DFT results

1. Na4K4AsPCl2 (Pm): WC energy of mixing from K2Na2PCl and K2Na2AsCl in the Pmn21 structure 0.467 meV/atom